{"compound": "monoclinic AlLiSSe", "space_group": "Cc, no. 9", "method": "r2SCAN", "electron effective mass for density of states calculations [m₀]": 0.42, "Nc at 300 K [per cm³]": 6.9e+18, "energy difference between the first and second conduction bands [eV]": 0.51, "hole effective mass [m₀]": 1.9, "hole DOS mass mdh [m₀]": 4.3, "valence-band effective DOS at 300 K [per cm³]": 2.2e+20}
{"compound": "tetragonal gold gallium telluride (AuGa5Te8)", "space_group": "P-42m, no. 111", "method": "r²SCAN+rVV10", "mean atoms-in-molecules (AIM) basin volume for Au [Å3]": 28.7, "mean atoms-in-molecules (AIM) basin volume for Ga [Å3]": 18.3, "mean atoms-in-molecules (AIM) basin volume for Te [Å3]": 38.1}
{"compound": "orthorhombic La-In-Sn compound La2InSn", "space_group": "Imma, no. 74", "method": "r2SCAN", "mean atoms-in-molecules (AIM) basin volume for La [Å3]": 25.9, "mean atoms-in-molecules (AIM) basin volume for In [Å3]": 32.6, "mean atoms-in-molecules (AIM) basin volume for Sn [Å3]": 36.4}
{"compound": "rhombohedral O8S2SnTl", "space_group": "R-3, no. 148", "method": "r²SCAN shifted to the HSE06 gap", "RI (long-wavelength limit)": 1.85, "ε_inf": 3.43, "n at 589 nm": 1.87, "optical birefringence (λ → ∞)": 0.045, "optical anisotropy Δn (589 nm)": 0.009, "direct absorption edge (α = 1 μm⁻¹) [eV]": 1.41}